| Formula | Space group | Method | Remark | Formation energy [eV atom⁻¹] | measured |
|---|---|---|---|---|---|
| V3O7F | Cmmm, no. 65 | PBE+U | - | -2.19 | - |
| aluminum indium gallium nitride (Al3InGa2N6) | P3m1, no. 156 | r2SCAN | - | -0.98 | - |
| NiCuSbAs | P3m1, no. 156 | PET-OMat-S (machine-learned potential) | - | -0.12 | - |
| In2PAs | Pmn21, no. 31 | SCAN | - | -0.32 | - |
| sodium calcium yttrium selenide (Na3CaYSe4) | P-43m, no. 215 | rSCAN | doubtful: it includes the strain energy of another functional's geometry | -1.48 | - |
| Sc6TeSe5 | P3m1 | optB88-vdW | - | -1.49 | - |
| yttrium scandium gallium nitride (Y6ScGaN8) | R-3m, no. 166 | PBEsol | - | -1.65 | - |
| V-Mn compound VMn2 | P63/mmc, no. 194 | PBEsol | - | -0.16 | - |
| In5Sb4Bi | R3m, no. 160 | PBE | - | -0.09 | - |
| TaNbCN | R3m, no. 160 | PET-OMAD-S (machine-learned potential) | - | -0.98 | - |
| lutetium aluminum oxide (LuAlO3) | I4/mcm, no. 140 | PBE | - | -3.25 | - |
| NaBaLaTeO6 | F-43m, no. 216 | PBE | - | -2.14 | - |
| hafnium zirconium sulfide (HfZrS4) | P2/m, no. 10 | PET-MAD-S 1.6+D3(BJ) (machine-learned potential) | - | -1.90 | - |
| MgCo2O3 | P3m1 | PBE | not the ground state | -1.27 | - |
| indium gallium antimonide (InGaSb2) | P3m1, no. 156 | MACE-MPA-0 (machine-learned potential) | - | -0.12 | - |
| Hf4CP3 | Pmmm | LDA | doubtful: it includes the strain energy of another functional's geometry | -1.16 | - |
| Sc-Zr-Ta-V compound ScZrTaV | Pmm2, no. 25 | PBEsol | - | 0.27 | - |
| tungsten zirconium selenide (WZrSe4) | P-6m2, no. 187 | optB88-vdW | - | -0.84 | - |
| Li4Au2GePb | R3m, no. 160 | PET-OMAD-S (machine-learned potential) | - | -0.45 | - |
| cobalt tin antimonide (CoSnSb2) | R3m, no. 160 | PBEsol | - | 0.26 | - |
| CaZrAs2Si2 | Imm2, no. 44 | PBE | - | -0.33 | - |
| magnesium tin zinc oxide (MgSn2ZnO4) | P4mm, no. 99 | SevenNet-0 (machine-learned potential) | doubtful: it includes the strain energy of another functional's geometry | -1.47 | - |
| Nb8Ni2AlSi | P422 | PET-OMat-S (machine-learned potential) | - | -0.26 | - |
| In5P4Sb | Imm2, no. 44 | revPBE+D3(BJ) | doubtful: it includes the strain energy of another functional's geometry | -0.10 | - |
| CuSbZr2O6 | P4/mmm, no. 123 | PBE | - | -1.97 | - |
| gallium aluminum arsenide (GaAlAs2) | P3m1, no. 156 | PBE+D3 | - | -0.41 | - |
| calcium hafnium sulfide (CaHfS3) | P3m1, no. 156 | r2SCAN | - | -1.81 | - |
| titanium chromium carbide (TiCrC) | R3m, no. 160 | PBEsol | - | -0.40 | - |
| strontium magnesium tungsten oxide (Sr2MgWO6) | I4/m, no. 87 | r2SCAN | doubtful: it includes the strain energy of another functional's geometry | -3.05 | - |
| tungsten oxide (WO2) | P21/c, no. 14 | PBE | - | -1.59 | formation enthalpy -589.5 kJ/mol (298.15 K) |
| lanthanum lutetium oxide (LaLuO3) | P3m1, no. 156 | WC | doubtful: it includes the strain energy of another functional's geometry | -3.57 | - |
| barium magnesium fluoride (BaMgF4) | R-3m, no. 166 | rev-vdW-DF2 | doubtful: it includes the strain energy of another functional's geometry | -3.63 | - |